{"formula": "KAuI2", "sg": "I-42m", "xc": "r2SCAN+rVV10", "calculated E_gap [eV]": 2.49}
{"formula": "Na2ZnSiTe4", "sg": "Pc", "xc": "HSEsol", "calculated E_gap [eV]": 2.57}
{"formula": "ordered AlSb0.75As0.25", "sg": "No. 121", "xc": "hybrid DFT (HSE06)", "calculated E_gap [eV]": 1.67}
{"formula": "ReIrGa4", "sg": "No. 22", "xc": "hybrid DFT (HSE06)", "calculated E_gap [eV]": 1.44}
{"formula": "CsAgBr2", "sg": "No. 154", "xc": "r2SCAN+rVV10", "calculated E_gap [eV]": 2.50}
{"formula": "SrMg2N2", "sg": "No. 164", "xc": "r2SCANh", "calculated E_gap [eV]": 3.06}
{"formula": "CsRb3(CN2)2", "sg": "P-3m1", "xc": "hybrid DFT (HSE06)", "calculated E_gap [eV]": 3.65}
{"formula": "Lu2O2(CN2)", "sg": "No. 164", "xc": "DFT (r2SCAN)", "calculated E_gap [eV]": 4.29}